First-principles data

RbCrTe2 (space group R3m); r2SCAN+rVV10; magnetisation μ0M 0.29 T
rhombohedral Ni3MnZrSc (space group R3m); r2SCAN; magnetisation μ0M 0.42 T; spin polarization at the Fermi level -2 %
monoclinic MnMgNaCl6 (space group C2/c); r2SCAN+U; magnetisation μ0M 0.22 T
monoclinic PtCu5Cl12 (space group C2/m); r2SCAN+U+rVV10; magnetisation μ0M 0.093 T
tetragonal Pa2AcCeO8 (space group I-4m2); r2SCAN; magnetisation μ0M 0.068 T
YFeSb2 (space group P4/nmm); r2SCAN; magnetisation μ0M 0.39 T; spin polarization at the Fermi level -49 %
tetragonal Ni2FeW (space group I4/mmm); r2SCAN; magnetisation μ0M 0.42 T; spin polarization at the Fermi level -41 %
Ba4ScPu3O12 (space group Im-3m); r2SCAN; magnetisation μ0M 0.40 T; spin polarization at the Fermi level 100 %
orthorhombic FeMn7Ca6Sr2O24 (space group Amm2); r2SCAN+U; magnetisation μ0M 0.20 T; spin polarization at the Fermi level 0.0 %
tetragonal Ni14MnV (space group P4/mmm); r2SCAN; magnetisation μ0M 0.73 T; spin polarization at the Fermi level -66 %
monoclinic Ga5Fe6 (space group C2/m); r2SCAN; magnetisation μ0M 1.20 T; spin polarization at the Fermi level -42 %
CuAu2F12 (space group C2/c); r2SCAN+U; magnetisation μ0M 0.060 T
V2Co3B2 (space group Cmmm); r2SCAN; magnetisation μ0M 0.79 T; spin polarization at the Fermi level -17 %
MgMn3Fe3P4 (space group P-6m2); r2SCAN; magnetisation μ0M 0.95 T; spin polarization at the Fermi level 90 %
Ag2AlGeSe4 (space group I-4); r2SCAN+rVV10; magnetisation μ0M 0.042 T; spin polarization at the Fermi level 22 %
MnRhAs2 (space group Pmn21); r2SCAN; magnetisation μ0M 0.62 T; spin polarization at the Fermi level 11 %